According to r2SCAN, NiAl14 (space group P42/mnm) has a reflectance at 450 nm of 86 %, a reflectance at 550 nm of 87 %, a reflectance at 633 nm of 88 % and a reflectance at 650 nm of 88 %.

At the r2SCAN level, Ni2CuAl (space group Fm-3m) shows a reflectance at 450 nm of 50 %, a reflectance at 550 nm of 56 %, a reflectance at 633 nm of 60 % and a reflectance at 650 nm of 60 %.

At the r2SCAN level, YCu2GaAl (space group P4/nmm) shows a reflectance at 450 nm of 45 %, a reflectance at 550 nm of 42 %, a reflectance at 633 nm of 66 % and a reflectance at 650 nm of 69 %.

According to r2SCAN, La2MgNi4As3 (space group P-4m2) has a reflectance at 450 nm of 45 %, a reflectance at 550 nm of 47 %, a reflectance at 633 nm of 45 % and a reflectance at 650 nm of 44 %.

At the r2SCAN level, CaTiIr2Si (space group I-4m2) shows a reflectance at 450 nm of 49 %, a reflectance at 550 nm of 44 %, a reflectance at 633 nm of 37 % and a reflectance at 650 nm of 37 %.

At the r2SCAN+rVV10 level, La2YInN (space group P4/mmm) shows a reflectance at 450 nm of 43 %, a reflectance at 550 nm of 52 %, a reflectance at 633 nm of 53 % and a reflectance at 650 nm of 54 %.

According to r2SCAN, Zn2Ga8Al3 (space group Cmmm) has a reflectance at 450 nm of 84 %, a reflectance at 550 nm of 86 %, a reflectance at 633 nm of 86 % and a reflectance at 650 nm of 86 %.

According to r2SCAN, Y2Ir7B3 (space group P6/mmm) has a reflectance at 450 nm of 53 %, a reflectance at 550 nm of 53 %, a reflectance at 633 nm of 54 % and a reflectance at 650 nm of 53 %.

At the r2SCAN level, LaRh4Ga6 (space group P-6m2) shows a reflectance at 450 nm of 51 %, a reflectance at 550 nm of 60 %, a reflectance at 633 nm of 62 % and a reflectance at 650 nm of 62 %.

According to r2SCAN, TaWPd6 (space group Pmm2) has a reflectance at 450 nm of 58 %, a reflectance at 550 nm of 58 %, a reflectance at 633 nm of 57 % and a reflectance at 650 nm of 58 %.

According to r2SCAN, CaPd3Rh4O12 (space group Im-3) has a reflectance at 450 nm of 42 %, a reflectance at 550 nm of 33 %, a reflectance at 633 nm of 33 % and a reflectance at 650 nm of 33 %.

According to r2SCAN, La2Ga3 (space group Cmcm) has a reflectance at 450 nm of 48 %, a reflectance at 550 nm of 51 %, a reflectance at 633 nm of 49 % and a reflectance at 650 nm of 49 %.